First-principles data

| compound | symmetry | case | method | remark | result |
|---|---|---|---|---|---|
| InB3NP3 | Pm | with the lattice vectors of GaB3NP3 | DFT (r2SCAN) | - | power reflection coefficient at 589 nm 26.65 %; n(589 nm) 3.058; imaginary part of the refractive index at 589 nm 0.456; n(193 nm) 2.764; imaginary part of the refractive index at 193 nm 2.804 |
| SnGe4SiN8 | Pm | - | DFT (PBEsol) | - | atomic volume 12.7 A^3/atom |
| GaFe9Sc2 | P4/mmm | - | hybrid DFT (HSE06) | - | calculated energy band gap 0.00 eV |
| Nb2GaScO8 | P-1 | (010)-plane biaxial strain: +4.5%, cell clamped out of plane | DFT (PBEsol) | doubtful | electron effective mass 1.92 m_0 |
| HfZrMoTiO8 | P222 | +0.8% uniaxial strain along [010] | hybrid DFT (HSE06) | - | maximum first-shell bond length around oxygen 2.163 angstrom; avg. transverse strain εT -0.188 % |
| GaAl2Fe3 | P-3m1 | - | DFT (LDA) | - | ΔHf -0.36 eV/atom |
| InFeRuV | F-43m | with the lattice vectors of TaRuFeIn | DFT (PBEsol) | - | elastic stiffness constant C44 48.54 GPa; largest on-site spin moment 0.000 μ_B; Poisson's ratio (Hill) 0.337 |
| V2CSb | P6_3/mmc | with the lattice vectors of Ti2CSb | SCAN | - | DOS within ~0.2 eV of EF 0.837 states/eV per atom |
| Ga2TeSe | P-6m2 | - | MACE-MPA-0+D3(BJ) (machine-learned potential) | - | elastic stiffness constant C44 13.99 GPa; Poisson's ratio (Hill) 0.242 |
| cubic CdRbF3 | - | - | DFT (PBEsol) | doubtful | orientationally averaged effective hole mass (harmonic average) 1.016 m_0 |
| C5H10N2Te2 | C2/c | P = 6 GPa | r2SCANh | - | calculated minimum vertical band gap 1.996 eV |
| MoLiKO4 | I-4 | - | DFT (PBEsol) | - | calculated energy band gap 4.62 eV |